Computed values

Within DFT-r2SCAN, SrInAl (Ima2) is found to have an absolute value of eQV_zz/h at the indium nucleus of 44.8 MHz, an In NQR frequency ν_NQR (highest line) of 7.40 MHz, an electric field gradient (EFG) V_zz at aluminum nuclei of 0.75 ×10²¹ V/m², an asymmetry parameter of the electric field gradient at Al of 0.42, an absolute value of eQV_zz/h at the aluminum nucleus of 2.65 MHz and an Al NQR frequency ν_NQR (highest line) of 0.771 MHz.
KSbS₂ (C2/c) was studied in r2SCAN+rVV10, where its absolute value of eQV_zz/h at the antimony nucleus equals 336 MHz, its Sb NQR frequency ν_NQR (highest line) equals 92.9 MHz, its electric field gradient (EFG) V_zz at sulfur nuclei equals 12.2 ×10²¹ V/m², its asymmetry parameter of the electric field gradient at S equals 0.83, its absolute value of eQV_zz/h at the sulfur nucleus equals 20.4 MHz and its S NQR frequency ν_NQR (highest line) equals 11.3 MHz.
Within r2SCAN+rVV10, CsLaZn₂Cl₈ (R-3) is found to have an absolute value of eQV_zz/h at the lanthanum nucleus of 5.80 MHz, a La NQR frequency ν_NQR (highest line) of 1.24 MHz, an electric field gradient (EFG) V_zz at zinc nuclei of -4.89 ×10²¹ V/m², an asymmetry parameter of the electric field gradient at Zn of 0.00, an absolute value of eQV_zz/h at the zinc nucleus of 14.4 MHz and a Zn NQR frequency ν_NQR (highest line) of 4.33 MHz.
Hf₂CrAl (P4/mmm) was studied in DFT-r2SCAN, where its absolute value of eQV_zz/h at the chromium nucleus equals 14.4 MHz, its Cr NQR frequency ν_NQR (highest line) equals 7.19 MHz, its electric field gradient (EFG) V_zz at aluminum nuclei equals -0.45 ×10²¹ V/m², its asymmetry parameter of the electric field gradient at Al equals 0.00, its absolute value of eQV_zz/h at the aluminum nucleus equals 1.60 MHz and its Al NQR frequency ν_NQR (highest line) equals 0.480 MHz.
Within DFT-r2SCAN, Ta₃VRu (C2/m) is found to have an absolute value of eQV_zz/h at the ruthenium nucleus of 46.9 MHz and a Ru NQR frequency ν_NQR (highest line) of 13.5 MHz.
ZrNi₂B₂ (I4/mmm) was studied in DFT-r2SCAN, where its absolute value of eQV_zz/h at the nickel nucleus equals 0.789 MHz, its Ni NQR frequency ν_NQR (highest line) equals 0.395 MHz, its electric field gradient (EFG) V_zz at boron nuclei equals -0.15 ×10²¹ V/m², its asymmetry parameter of the electric field gradient at B equals 0.00, its absolute value of eQV_zz/h at the boron nucleus equals 0.150 MHz and its B NQR frequency ν_NQR (highest line) equals 0.075 MHz.
Within DFT-r2SCAN, SrBiGaO5 (C2/c) is found to have an absolute value of eQV_zz/h at the bismuth nucleus of 74.0 MHz, a Bi NQR frequency ν_NQR (highest line) of 11.5 MHz, an electric field gradient (EFG) V_zz at gallium nuclei of 3.18 ×10²¹ V/m², an asymmetry parameter of the electric field gradient at Ga of 0.37, an absolute value of eQV_zz/h at the gallium nucleus of 13.2 MHz and a Ga NQR frequency ν_NQR (highest line) of 6.73 MHz.
Within r2SCAN+rVV10, BaPdZnSb₂ (P4/nmm) is found to have an absolute value of eQV_zz/h at the palladium nucleus of 47.7 MHz, a Pd NQR frequency ν_NQR (highest line) of 14.3 MHz, an electric field gradient (EFG) V_zz at zinc nuclei of -0.51 ×10²¹ V/m², an asymmetry parameter of the electric field gradient at Zn of 0.00, an absolute value of eQV_zz/h at the zinc nucleus of 1.49 MHz and a Zn NQR frequency ν_NQR (highest line) of 0.447 MHz.
Within r2SCAN+U, Sr₂NiRhO₆ (Fm-3m) is found to have an absolute value of eQV_zz/h at the oxygen nucleus of 6.68 MHz and an O NQR frequency ν_NQR (highest line) of 2.00 MHz.
Within DFT-r2SCAN, SrCa2Pd6PtB2 (R-3m) is found to have an absolute value of eQV_zz/h at the calcium nucleus of 0.288 MHz, a Ca NQR frequency ν_NQR (highest line) of 0.062 MHz, an electric field gradient (EFG) V_zz at palladium nuclei of -9.57 ×10²¹ V/m², an asymmetry parameter of the electric field gradient at Pd of 0.67, an absolute value of eQV_zz/h at the palladium nucleus of 153 MHz and a Pd NQR frequency ν_NQR (highest line) of 42.7 MHz.
Within DFT-r2SCAN, CaBi₂NpO₈ (Cmmm) is found to have an absolute value of eQV_zz/h at the bismuth nucleus of 249 MHz and a Bi NQR frequency ν_NQR (highest line) of 41.0 MHz.
Within r2SCAN+rVV10, ZnInGaTe₂Se₂ (C2) is found to have an absolute value of eQV_zz/h at the indium nucleus of 47.6 MHz, an In NQR frequency ν_NQR (highest line) of 7.87 MHz, an electric field gradient (EFG) V_zz at gallium nuclei of 1.07 ×10²¹ V/m², an asymmetry parameter of the electric field gradient at Ga of 0.60, an absolute value of eQV_zz/h at the gallium nucleus of 4.42 MHz and a Ga NQR frequency ν_NQR (highest line) of 2.34 MHz.
Within DFT-r2SCAN, La₃Mg₃TlIn₂ (P-62m) is found to have an absolute value of eQV_zz/h at the indium nucleus of 167 MHz and an In NQR frequency ν_NQR (highest line) of 27.8 MHz.
Within r2SCAN+U, Ba₂CrF₆ (Cmce) is found to have an absolute value of eQV_zz/h at the chromium nucleus of 8.50 MHz and a Cr NQR frequency ν_NQR (highest line) of 4.35 MHz.
Within DFT-r2SCAN, Na3In2GaO6 (C2/m) is found to have an absolute value of eQV_zz/h at the gallium nucleus of 6.37 MHz and a Ga NQR frequency ν_NQR (highest line) of 3.33 MHz.
Within DFT-r2SCAN, CaNbSi₂O₇ (C2) is found to have an absolute value of eQV_zz/h at the niobium nucleus of 49.8 MHz, a Nb NQR frequency ν_NQR (highest line) of 8.27 MHz, an electric field gradient (EFG) V_zz at silicon nuclei of -2.50 ×10²¹ V/m² and an asymmetry parameter of the electric field gradient at Si of 0.62.
SrZr₂N₃ (Immm) was studied in DFT-r2SCAN, where its absolute value of eQV_zz/h at the zirconium nucleus equals 21.4 MHz and its Zr NQR frequency ν_NQR (highest line) equals 6.43 MHz.
Within r2SCAN+rVV10, CsK2PtO2 (Pnnm) is found to have an absolute value of eQV_zz/h at the potassium nucleus of 5.23 MHz, a K NQR frequency ν_NQR (highest line) of 2.64 MHz, an electric field gradient (EFG) V_zz at oxygen nuclei of -8.80 ×10²¹ V/m², an asymmetry parameter of the electric field gradient at O of 0.09, an absolute value of eQV_zz/h at the oxygen nucleus of 5.45 MHz and an O NQR frequency ν_NQR (highest line) of 1.63 MHz.
Within DFT-r2SCAN, Ca₂TiRh₄As₃ (P-4m2) is found to have an absolute value of eQV_zz/h at the titanium nucleus of 4.27 MHz and a Ti NQR frequency ν_NQR (highest line) of 0.915 MHz.
Within DFT-r2SCAN, ScIrZn (Cmcm) is found to have an absolute value of eQV_zz/h at the zinc nucleus of 29.4 MHz and a Zn NQR frequency ν_NQR (highest line) of 8.77 MHz.
Sc₂MgIr (P4/mmm) was studied in DFT-r2SCAN, where its absolute value of eQV_zz/h at the magnesium nucleus equals 3.77 MHz and its Mg NQR frequency ν_NQR (highest line) equals 1.13 MHz.
Within DFT-r2SCAN, Mg₂TiTa₂N₆ (C2/m) is found to have an absolute value of eQV_zz/h at the titanium nucleus of 36.7 MHz, a Ti NQR frequency ν_NQR (highest line) of 7.85 MHz, an electric field gradient (EFG) V_zz at tantalum nuclei of 9.74 ×10²¹ V/m², an asymmetry parameter of the electric field gradient at Ta of 0.07, an absolute value of eQV_zz/h at the tantalum nucleus of 747 MHz and a Ta NQR frequency ν_NQR (highest line) of 160 MHz.
Within r2SCAN+U, NaTiVF6 (C2/c) is found to have an absolute value of eQV_zz/h at the titanium nucleus of 47.4 MHz, a Ti NQR frequency ν_NQR (highest line) of 10.2 MHz, an electric field gradient (EFG) V_zz at vanadium nuclei of 1.08 ×10²¹ V/m², an asymmetry parameter of the electric field gradient at V of 0.43, an absolute value of eQV_zz/h at the vanadium nucleus of 1.35 MHz and a V NQR frequency ν_NQR (highest line) of 0.285 MHz.
Y3Mg3PtCuGa (P-6) was studied in DFT-r2SCAN, where its absolute value of eQV_zz/h at the gallium nucleus equals 12.5 MHz and its Ga NQR frequency ν_NQR (highest line) equals 6.27 MHz.